First-principles data

Rh2O3(II)-type Fe2O3, (100) face, 6.9 Å film by PBEsol => DOS near EF (about ±0.2 eV) 0.625 states/eV per atom, spin polarisation of the electronic states near the Fermi level -85.49 %, largest single-site spin moment (m_max) 2.374 μB
Ti2Ru5Al3 [P2/m] by r2SCAN => DOS near EF (about ±0.2 eV) 0.585 states/eV per atom
LaAg2Zn2 [I4/mmm], (100) face, 6.4 Å film by r2SCAN => DOS near EF (about ±0.2 eV) 0.703 states/eV per atom
Co2Ga2Ge [P-3m1], (10-10) surface, 3.4 Å film by PBEsol => DOS near EF (about ±0.2 eV) 0.836 states/eV per atom
YCoGe2 [Cmcm], (100) face, 6.1 Å film by r2SCAN => DOS near EF (about ±0.2 eV) 0.687 states/eV per atom
TiRh5Zn2 [I4/mmm], (100) surface, 7.8 Å film by HSE12 => DOS near EF (about ±0.2 eV) 0.415 states/eV per atom
CaNiPN [P4/nmm], (100) face, 10.9 Å film by r2SCAN => DOS near EF (about ±0.2 eV) 0.355 states/eV per atom
Y3RuNi2 [P4/mmm], (110) face, 9.4 Å film by r2SCAN => DOS near EF (about ±0.2 eV) 0.645 states/eV per atom
Ti2Ni2CuAl5 [P4/mbm], (100) surface, 17.4 Å film by PBEsol => DOS near EF (about ±0.2 eV) 0.509 states/eV per atom
Au6Ag2Ge [Cmmm], (010) surface, 7.0 Å film by r2SCAN+SOC => DOS near EF (about ±0.2 eV) 0.371 states/eV per atom
Ti2TaBi [P4/mmm], (110) face, 9.8 Å film by r2SCAN => DOS near EF (about ±0.2 eV) 0.856 states/eV per atom
Co2Sn3 [P6_3/mmc] by optB88-vdW => DOS near EF (about ±0.2 eV) 0.749 states/eV per atom
TaWS2Se2 [Cm] by r2SCAN+D3(BJ) => DOS near EF (about ±0.2 eV) 0.413 states/eV per atom
Sc3Ta2NbC6, (010)-oriented film, about 14 Å thick ({11-20} on the underlying hexagonal axes) by BEEF-vdW => DOS near EF (about ±0.2 eV) 0.247 states/eV per atom
NbTi2SiC4 [P3m1], (11-20) face, 8.1 Å film by r2SCAN+SOC => DOS near EF (about ±0.2 eV) 0.317 states/eV per atom
Y4ScAs5 [I4/m] by PBEsol => DOS near EF (about ±0.2 eV) 0.128 states/eV per atom, VRH shear modulus G 54.30 GPa, Hill-averaged Young's modulus 134.1 GPa, elastic stiffness coefficient c11 184.5 GPa, elastic stiffness coefficient c12 43.28 GPa, elastic stiffness coefficient c13 25.65 GPa